r²SCAN predicts that V12Al3C8 (No. 193) has a centre of the filled V d states of -2.98 eV.